{"compound": "A15 Mo3Al", "space_group": "Pm-3n", "system": "(111) surface", "method": "DFT-PBEsol", "E_surf [J m⁻²]": 3.4}